* Cu2ZnSnSSe3 (P1), point defect Cl_S, substitution level 1/4: HSE06 calculated gap between the highest occupied and lowest unoccupied levels 0.000 eV
* Sr2CuF6 (Cmce): HSE06 calculated gap between the highest occupied and lowest unoccupied levels 5.543 eV, maximum spin magnetic moment on a single atom 0.821 μB
* K2Mg2Si2O7 (P-31m), neutral Si vacancy, 39-atom cell: DD-r²SCANH calculated gap between the highest occupied and lowest unoccupied levels 0.000 eV, total magnetization of the cell 4 μB, maximum spin magnetic moment on a single atom 0.802 μB
* Al3PAsSb (C222_1), point defect P_i^{×}, cell size N_atoms = 24: PBEsol (remark: doubtful: it relaxed to a cell whose proportions differ from the given one's by over 8%) calculated gap between the highest occupied and lowest unoccupied levels 0.000 eV
* Cd2STe (P3m1), point defect N_S (site 2 of 3), substitution level 1/9: WC calculated gap between the highest occupied and lowest unoccupied levels 0.000 eV
* Ru3Sn7 (Im-3m): HSEsol calculated gap between the highest occupied and lowest unoccupied levels 0.000 eV
* Cd3Hg2ZnTe6 (Pm), point defect Te_i^{×}, cell size N_atoms = 24: SCAN+rVV10 (remark: doubtful: the cell, or its vacuum, may be too small for this result) calculated gap between the highest occupied and lowest unoccupied levels 0.000 eV
* barium disilicide (BaSi2) (P4_332), point defect N_Si, substitution level 1/32: HSE06 (remark: doubtful: a missing or small moment may come from starting with too little spin, or none) calculated gap between the highest occupied and lowest unoccupied levels 0.000 eV